Calculated properties

vdW-DF gives Cu a density of states at the Fermi level of 0.299 states/eV per atom, a mean Fermi velocity of 11.35 10⁵ m/s, an elastic constant C11 of 139.0 GPa, an elastic constant C12 of 120.0 GPa and an elastic constant C44 of 68.88 GPa. Measurements on it find a C11 of 169 GPa (fcc), a C12 of 121.4 GPa (cubic, single crystal, 298 K) and a C44 of 75 GPa (single crystal, 300 K).

PBEsol+SOC gives W2AlN in No. 194 (at the lattice parameters of Ti2AlN) a density of states at the Fermi level of 0.805 states/eV per atom.

PBE gives Ba2HgFeS4 in P4/mmm (-1% biaxial strain in the (110) plane) a density of states at the Fermi level of 0.297 states/eV per atom, a spin polarisation near the Fermi level of -77.56 % and a largest spin moment on one atom of 2.963 μB.

PBE predicts that Ti2AgCu in No. 99 has a density of states at the Fermi level of 0.615 states/eV per atom, a mean Fermi velocity of 3.761 10⁵ m/s, a shear modulus (Hill average) of 54.59 GPa, a Young's modulus (Hill average) of 142.6 GPa, an elastic constant C11 of 167.4 GPa and an elastic constant C12 of 97.79 GPa.

r2SCAN predicts that MoSe3 in No. 221 has a density of states at the Fermi level of 0.782 states/eV per atom and a mean Fermi velocity of 5.748 10⁵ m/s.

LDA gives Pb2TiVS6 in No. 25 a density of states at the Fermi level of 0.324 states/eV per atom, a spin polarisation near the Fermi level of 73.48 % and a largest spin moment on one atom of 0.683 μB.

r2SCAN gives a 2D slab of TiWS2Se2 (remark: doubtful) a density of states at the Fermi level of 0.418 states/eV per atom.

AM05 gives NiZnGa2 in No. 164 (2 GPa) a density of states at the Fermi level of 0.481 states/eV per atom and a mean Fermi velocity of 8.261 10⁵ m/s.

PBE gives ordered HgTe0.5S0.5 in No. 166 (at the lattice parameters of In2TeS) a density of states at the Fermi level of 0.632 states/eV per atom and a mean Fermi velocity of 6.757 10⁵ m/s.

SCAN gives Pb2CGe in No. 160 a density of states at the Fermi level of 0.236 states/eV per atom and a mean Fermi velocity of 8.465 10⁵ m/s.

r²SCAN+rVV10 predicts that InSb in P4/nmm (remark: doubtful) has a density of states at the Fermi level of 0.260 states/eV per atom and a mean Fermi velocity of 6.867 10⁵ m/s.

WC predicts that Hf2ZrSe6 in No. 71 has a density of states at the Fermi level of 0.269 states/eV per atom.